We ran PET-MAD-S 1.6 (machine-learned potential) on In4GeSb2Te (I-42m) and found that its mean κ_lat (T = 300 K) is 6.093 W m-1 K-1, its phonon thermal conductivity perpendicular to the c-axis at room temperature is 6.084 W m-1 K-1, its lattice thermal conductivity parallel to c (300 K) is 6.111 W m-1 K-1 and its isotropic average of the lattice thermal conductivity tensor at room temperature in the absence of isotopic disorder is 6.131 W m-1 K-1.